Q: What does LDA give for TaWMo in Fmm2 (-0.8% (001) biaxial strain)?
A: The longest W–X distance (X = first-shell neighbor) is 2.771 Å and the (001) out-of-plane strain is 0.775 %.